DFT results

compound & case & method & remark & energy of the transition state relative to the neutral passivated site alone and a hole at the valence edge of 4H-SiC [eV] \\
\hline
a Si dangling bond (backed by three C) near the interface of SiO2 on the polar faces of 4H-SiC & 0.8 Å into the 4H-SiC from interface 1, the Si face, (0001), of 4H-SiC against SiO2, total charge +1, reaction: Si-H → bare Si + H in a nearby bond & HSE & one path at one site in one model; a route with other bond changes is lower; an end point may not be fully relaxed; this method missed its lab check & 2.10 \\